hybrid DFT (HSE06) gives an N vacancy near the interface of a SiO2 layer on the polar faces of Al0.25Ga0.75N (interface 2: N-polar Al0.25Ga0.75N(000-1) against SiO2, site 5.8 Å into Al0.25Ga0.75N with 2 Al and 2 Ga neighbours) (remark: one site in one model; includes a wider rearrangement of the stack; this method missed its lab check) a transition level above valence band of Al0.25Ga0.75N (+1/0) of 3.34 eV, a transition level below conduction band of Al0.25Ga0.75N (+1/0) of 0.38 eV, a transition level above valence band of amorphous SiO2 (+1/0) of 4.30 eV, a transition level below conduction band of amorphous SiO2 (+1/0) of 3.17 eV, a transition level above valence band of Al0.25Ga0.75N (0/-1) of 3.49 eV and a transition level below conduction band of Al0.25Ga0.75N (0/-1) of 0.23 eV. hybrid DFT (HSE06) gives a •Al≡N3 dangling bond with the Al replaced by Ge, near the interface of Si3N4 on polar-face Al0.25Ga0.75N (0.7 Å from interface 1 on the Al0.25Ga0.75N side, metal-face Al0.25Ga0.75N(0001) in contact with Si3N4) (remark: one site in one model; one charge is only metastable; this method missed its lab check) a transition level above valence band of Al0.25Ga0.75N (0/-1) of 4.37 eV and a transition level above valence band of Al0.25Ga0.75N (-1/-2) of 4.55 eV. hybrid DFT (HSE06) predicts that a V_N–2H complex near the Al2O3/Al0.25Ga0.75N(0001) interface (d = 1.5 Å into Al0.25Ga0.75N, interface 1: Ga-polar Al0.25Ga0.75N(0001)/Al2O3) (remark: one site in one model; one charge is only metastable; this method missed its lab check) has a transition level above valence band of Al0.25Ga0.75N (-1/-2) of 4.55 eV and a transition level above valence band of Al0.25Ga0.75N (-2/-3) of 4.59 eV.